Calculated properties

interstitial H near the interface of amorphous Al2O3 on β-Ga2O3(-201), 4.2 Å into the amorphous Al2O3 from interface 2, bonded to 1 O at charge +1, bonded to 2 Al at charge -1
functional: TASK
remark: one site in one model; a metastable level in HSE06; its depth differs with its charge; the same calculation in HSE06 missed its lab check
transition level above valence band of β-Ga2O3 (0/-1): 2.61 eV